At the mBEEF level, Sr$_2$La$_6$LiMg$_3$ [#107] (remark: doubtful: it includes the strain energy of another functional's geometry) shows an energy of mixing from SrLa3Mg2 and SrLa3Li2 in the P4/mmm structure of 1.857 meV/atom.